DFT results

formula	system	theory	remark	formation energy relative to the unstrained crystal at -1.5% hydrostatic volume strain, charge -1, Fermi energy at the valence band edge [meV]	formation energy relative to the unstrained crystal at +1.5% hydrostatic volume strain, charge -1, Fermi energy at the valence band edge [meV]	formation enthalpy change of the defect in charge state -1 with -2% equibiaxial strain in the (001) plane, Fermi energy at the valence-band edge [meV]	formation enthalpy change of the defect in charge state -1 with +2% equibiaxial strain in the (001) plane, Fermi energy at the valence-band edge [meV]	strain-induced shift in formation energy for the lowest-energy defect orientation, uniaxial stress along [100], -1% strain, q = -1, EF = E_VBM [meV]	strain-induced shift in formation energy for the lowest-energy defect orientation, uniaxial stress along [100], +1% strain, q = -1, EF = E_VBM [meV]
low quartz (silicon dioxide)	Li_i-C_Si pair, lowest-energy configuration for each charge state	hybrid DFT (HSE06)	not checked against measurements	66	-56	329	-283	44	-108